According to LAK ΔSCF on r²SCAN geometries, an In atom (with a share of the trapped electrons; neighbours O at 2.11, 2.21, 2.27 and 2.52 Å; nearest metal In at 2.86 Å; 1.65 Å from the defect) at an O vacancy (charge 0; the missing O was bonded to 3 In and 1 Zn; nearest metals In at 1.6 Å, Zn at 1.8 Å, In at 2.0 Å, In at 2.9 Å and In at 3.7 Å) in amorphous indium-zinc oxide (2:1 In:Zn) (remark: not checked against measurements; a learned potential made the glass; includes a lasting rearrangement of the glass) has an In 3d chemical shift in binding energy, referenced to the average of all In sites in the defect-free film of -0.06 eV. At the r²SCAN ΔSCF level, an In atom (with a share of the trapped electrons; neighbours O at 2.11, 2.22 and 2.59 Å; nearest metal Zn at 2.64 Å; 3.1 Å from the defect) at interstitial H (charge -1; as a hydroxyl; nearest metals In at 2.6 Å, In at 2.6 Å, Ga at 2.7 Å, Ga at 2.8 Å and Ga at 3.0 Å) in amorphous oxide with a metal composition of In:Ga:Zn = 1:2:1 (remark: not checked against measurements; a learned potential made the glass; metals trap two of the electrons, and in HSE06 such forms are almost never as stable as charge +1; includes a lasting rearrangement of the glass; without the cell's charged background, about 0.2 eV higher per unit of positive charge) shows an In 3d chemical shift in binding energy, referenced to the average of all In sites in the defect-free film of 0.35 eV. According to r²SCAN ΔSCF, an In atom (with a share of the trapped electrons; neighbours O at 2.18, 2.18, 2.18 and 2.31 Å; nearest metal In at 2.84 Å; 3.67 Å from the defect) at an O vacancy holding one H (charge -1; as H on metal; the missing O was bonded to 1 In, 1 Ga and 1 Zn; nearest metals Zn at 1.9 Å, Ga at 1.9 Å, In at 2.2 Å, Ga at 3.2 Å and In at 3.7 Å) in amorphous oxide with a metal composition of In:Ga:Zn = 3:2:1 (remark: not checked against measurements; a learned potential made the glass; metals trap two of the electrons, and in HSE06 such forms are almost never as stable as charge +1; without the cell's charged background, about 0.2 eV higher per unit of positive charge) has an In 3d chemical shift in binding energy, referenced to the average of all In sites in the defect-free film of -0.04 eV. According to r²SCAN ΔSCF, an In atom (with a share of the trapped electrons; neighbours O at 2.15, 2.18, 2.19 and 2.32 Å; nearest metal In at 2.88 Å; 2.01 Å from the defect) at an O vacancy (charge 0; the missing O was bonded to 3 In; nearest metals In at 1.8 Å, In at 2.0 Å, In at 2.6 Å, In at 3.5 Å and In at 3.8 Å) in amorphous In2O3 (remark: not checked against measurements; a learned potential made the glass; the structure isn't a minimum in HSE06) has an In 3d chemical shift in binding energy, referenced to the average of all In sites in the defect-free film of -0.10 eV. At the r²SCAN ΔSCF level, a defect pair of an arsenic vacancy defect and tellurium replacing arsenic in CuAu-I ordered GaInAs2 (In and Ga in alternate (001) planes (the real alloy is mostly random), charge 0, atom: In with 1 Ga at 2.71 Å, 2 As at 2.80 to 2.82 Å, 1 In at 2.94 Å and 1 Te at 3.43 Å, part of the defect) (remark: such values missed their lab check, which had only other elements; one k-point can split like atoms by about 0.3 eV) shows an In 3d XPS chemical shift relative to the defect-free host of -0.19 eV, an initial-state In 3d binding-energy shift with respect to the pristine crystal of -0.01 eV and a core-hole screening component of the indium 3d XPS chemical shift vs. the defect-free crystal of -0.18 eV. At the LAK ΔSCF on r²SCAN geometries level, an In atom (neighbours O at 2.10, 2.18, 2.23, 2.27 and 2.37 Å; H at 1.74 Å; nearest metal Zn at 3.14 Å; 1.74 Å from the defect) at interstitial H (charge -1; as H on metal; nearest metals In at 1.7 Å, In at 1.8 Å, In at 2.7 Å, Zn at 3.4 Å and Zn at 3.6 Å) in amorphous indium-zinc oxide (5:1 In:Zn) (remark: not checked against measurements; a learned potential made the glass; usually not the lowest form at this charge; without the cell's charged background, about 0.2 eV higher per unit of positive charge) shows an In 3d chemical shift in binding energy, referenced to the average of all In sites in the defect-free film of 0.06 eV. According to HSE06 ΔSCF on r²SCAN geometries, an In atom (with a share of the trapped electrons; neighbours O at 2.14, 2.17, 2.22 and 2.37 Å; nearest metal Zn at 2.55 Å; 3.0 Å from the defect) at an O vacancy holding one H (charge -1; as H on metal; the missing O was bonded to 4 Zn; nearest metals Zn at 1.9 Å, Zn at 1.9 Å, Zn at 2.0 Å, Zn at 2.5 Å and In at 3.0 Å) in amorphous indium-zinc oxide (1:5 In:Zn) (remark: not checked against measurements; a learned potential made the glass; it may ionize in a larger cell; metals trap two of the electrons, and in HSE06 such forms are almost never as stable as charge +1; without the cell's charged background, about 0.2 eV higher per unit of positive charge) has an In 3d chemical shift in binding energy, referenced to the average of all In sites in the defect-free film of -0.64 eV. At the HSE06 ΔSCF on r²SCAN geometries level, an In atom (with a share of the trapped electrons; neighbours O at 2.10, 2.17, 2.21 and 2.33 Å; nearest metal In at 2.90 Å; 1.83 Å from the defect) at an O vacancy with one H 2.5 Å away (charge -1; as H on metal; the missing O was bonded to 3 In and 1 Zn; the metals nearest to the vacant site are In at 1.6 Å, In at 1.8 Å, Zn at 2.7 Å, In at 2.7 Å and In at 3.3 Å) in amorphous oxide with a metal composition of In:Ga:Zn = 5:1:3 (remark: not checked against measurements; a learned potential made the glass; metals trap two of the electrons, and in HSE06 such forms are almost never as stable as charge +1; without the cell's charged background, about 0.2 eV higher per unit of positive charge) shows an In 3d chemical shift in binding energy, referenced to the average of all In sites in the defect-free film of -0.30 eV. According to r²SCAN ΔSCF on HSE06 geometries, an In atom (bonded to 4 O at 2.06 to 2.22 Å and 1 N at 2.16 Å; bonded to the added N; 6.4 Å into the amorphous In3GaZn2O8 from the interface) at an O vacancy with added N (charge -1; 6.8 Å into the amorphous In3GaZn2O8 from the interface) in a stack of amorphous Al2O3 on amorphous In3GaZn2O8 (remark: atoms' shifts narrowly missed their lab check; one small model of the interface; includes a wider rearrangement of the stack) has an In 3d core-electron binding energy shift (ΔCEBE), zeroed at the interior average of the amorphous In3GaZn2O8 film without the defect of -0.61 eV. According to HSE06 ΔSCF on r²SCAN geometries, an In atom (with a share of the trapped electrons; neighbours O at 2.12, 2.16, 2.24 and 2.29 Å; nearest metal In at 3.07 Å; 1.69 Å from the defect) at an O vacancy (charge 0; the missing O was bonded to 4 In; nearest metals In at 1.7 Å, In at 1.9 Å, In at 2.3 Å, In at 2.4 Å and Ga at 3.5 Å) in amorphous indium-gallium oxide (2:1 In:Ga) (remark: not checked against measurements; a learned potential made the glass; it may ionize in a larger cell) has an In 3d chemical shift in binding energy, referenced to the average of all In sites in the defect-free film of -0.17 eV. At the PBEsol ΔSCF on HSE06 geometries level, an In atom (bonded to 4 O at 2.12 to 2.16 Å and 1 S at 2.48 Å; bonded to the added S; 0.8 Å into the amorphous InGaZnO4 from the interface) at an O vacancy with added S (charge 0; 1.5 Å into the amorphous InGaZnO4 from the interface) in a stack of amorphous SiO2 on amorphous InGaZnO4 (remark: atoms' shifts narrowly missed their lab check; one small model of the interface) shows an In 3d chemical shift relative to the same atom in the absence of the defect of 0.08 eV, a contribution of initial-state effects to the indium 3d XPS shift compared with the same atom without the defect of 0.23 eV and a final-state contribution to the In 3d core-level shift relative to the same atom without the defect of -0.15 eV. According to LAK ΔSCF on r²SCAN geometries, an In atom (with a share of the trapped electrons; neighbours O at 2.12 and 2.16 Å; H at 1.82 Å; nearest metal In at 2.86 Å; 1.44 Å from the defect) at an O vacancy holding one H (charge -1; as H on metal; the missing O was bonded to 3 In; nearest metals In at 1.4 Å, In at 2.2 Å, In at 2.6 Å, In at 3.6 Å and Ga at 3.8 Å) in amorphous oxide with a metal composition of In:Ga:Zn = 4:1:1 (remark: not checked against measurements; a learned potential made the glass; metals trap two of the electrons, and in HSE06 such forms are almost never as stable as charge +1; includes a lasting rearrangement of the glass; without the cell's charged background, about 0.2 eV higher per unit of positive charge) has an In 3d chemical shift in binding energy, referenced to the average of all In sites in the defect-free film of 0.07 eV. At the r²SCAN ΔSCF level, the metal atom (of those within 4 Å) whose 1s level changes most at interstitial H (charge +1) in reduced-density amorphous InGaZnO4 (ρ = 5.24 g cm⁻³) (remark: not checked against measurements; a learned potential made the glass; without the cell's charged background, about 0.2 eV higher per unit of positive charge; most sites include a lasting rearrangement of the glass) shows an average In 3d chemical shift at 7 indium sites from the mean indium binding energy in the defect-free film of 0.24 eV, an In 3d binding energy minus its mean value in the defect-free film (minimum over 7 In sites) of -0.11 eV and an E_b(In 3d, highest of 7 In sites) − E_b(In 3d, defect-free film mean) of 0.65 eV. At the LAK ΔSCF on r²SCAN geometries level, an In atom (with a share of the trapped electrons; neighbours O at 2.18, 2.19, 2.29 and 2.58 Å; nearest metal Zn at 2.72 Å; 2.22 Å from the defect) at an O vacancy holding one H (charge -1; as H on metal; the missing O was bonded to 2 In and 2 Zn; nearest metals Zn at 1.9 Å, In at 2.2 Å, In at 2.3 Å, Zn at 2.3 Å and Zn at 3.0 Å) in amorphous In-Ga-Zn oxide (In:Ga:Zn = 3:1:1) (remark: not checked against measurements; a learned potential made the glass; it may ionize in a larger cell; metals trap two of the electrons, and in HSE06 such forms are almost never as stable as charge +1; without the cell's charged background, about 0.2 eV higher per unit of positive charge) shows an In 3d chemical shift in binding energy, referenced to the average of all In sites in the defect-free film of -0.64 eV. At the r²SCAN ΔSCF level, an In atom (neighbours O at 2.12, 2.14, 2.18 and 2.20 Å; H at 1.84 Å; nearest metal Zn at 3.24 Å; 1.84 Å from the defect) at an O vacancy holding two H (charge 0; as two H on metals; the missing O was bonded to 3 In and 1 Zn; nearest metals Zn at 2.3 Å, In at 2.3 Å, In at 2.4 Å, In at 2.5 Å and In at 3.0 Å) in amorphous oxide with a metal composition of In:Ga:Zn = 1:3:6 (remark: not checked against measurements; a learned potential made the glass) shows an In 3d chemical shift in binding energy, referenced to the average of all In sites in the defect-free film of 0.39 eV. According to r²SCAN ΔSCF, a random atom in amorphous oxide with a metal composition of In:Ga:Zn = 2:3:1 (defects: none) (remark: not checked against measurements; a learned potential made the glass) has an avg. ΔBE(In 3d) (16 sites, vs. mean In BE of the defect-free film) of -0.09 eV, an In 3d core-level binding energy shift relative to the In average in the defect-free film (minimum over 16 sites) of -0.64 eV, a maximum ΔE_B(In 3d) over 16 sites, referenced to the mean for In in the defect-free film of 0.30 eV, a 1σ scatter in ΔE_B(In 3d) over 16 sites of 0.24 eV, an In 3d XPS binding-energy shift from the element's average in the defect-free film (mean over the 4 sites 5-fold coordinated by O) of -0.16 eV and an In 3d XPS binding-energy shift from the element's average in the defect-free film (mean over the 12 sites 6-fold coordinated by O) of -0.07 eV.